Calculated properties

tetragonal lead titanate (P4mm, #99), Be at the Pb position | r²SCAN | Bader charge of the Be atom (defect charge 0): 1.76 e
galena (lead sulfide) (Fm-3m, #225), Be at the Pb position | r2SCAN+rVV10 | Bader charge of the Be atom (defect charge 0): 1.67 e